| Formula | System | Functional | Remark | Result |
|---|---|---|---|---|
| amorphous In-Ga oxide (In:Ga = 1:1) | Ga atom (bonded to 4 O; 3.17 Å from the defect) at an O vacancy (charge +2; the missing O was bonded to 3 In and 1 Ga; nearest metals In at 2.4 Å, In at 2.5 Å, Ga at 2.7 Å, In at 2.7 Å and Ga at 3.2 Å) | LAK on r²SCAN geometries | such values missed their lab check; a learned potential made the glass; the structure isn't a minimum in HSE06 | gallium-71 quadrupolar coupling C_Q 10.3 MHz |
| amorphous mixed oxide of indium, gallium and zinc in the atomic proportions 1:4:1 | Ga atom (with a share of the trapped electrons; neighbours O at 1.89, 1.91 and 1.98 Å; nearest metal Ga at 2.52 Å; 1.63 Å from the defect) at an O vacancy (charge 0; the missing O was bonded to 2 Ga and 1 Zn; nearest metals Ga at 1.5 Å, Ga at 1.6 Å, Zn at 2.7 Å, Ga at 3.0 Å and Ga at 3.5 Å) | HSE06 on r²SCAN geometries | such values missed their lab check; a learned potential made the glass | gallium-71 quadrupolar coupling C_Q -25.0 MHz; η$_{Q}$ 0.60 |
| amorphous Ga-Zn-O with Ga:Zn = 5:1 | Ga atom (bonded to 4 O; 3.10 Å from the defect) at interstitial H (charge +1; as a hydroxyl; nearest metals Ga at 2.3 Å, Ga at 2.8 Å, Ga at 2.9 Å, Zn at 2.9 Å and Ga at 3.1 Å) | r2SCAN | such values missed their lab check; a learned potential made the glass; the sign means little, as η is near 1 | gallium-71 quadrupolar coupling C_Q 15.9 MHz; η$_{Q}$ 0.99 |
| amorphous In-Ga-Zn oxide (In:Ga:Zn = 1:3:2) | Ga atom (bonded to 4 O; 3.21 Å from the defect) at an O vacancy with one H 2.2 Å away (charge -1; as H on metal; the missing O was bonded to 3 Ga; the metals nearest to the vacant site are Ga at 1.6 Å, Ga at 1.6 Å, Ga at 2.5 Å, Ga at 3.2 Å and Ga at 3.3 Å) | HSE06 on r²SCAN geometries | such values missed their lab check; a learned potential made the glass; metals trap two of the electrons, and in HSE06 such forms are almost never as stable as charge +1 | gallium-71 quadrupolar coupling C_Q -22.2 MHz |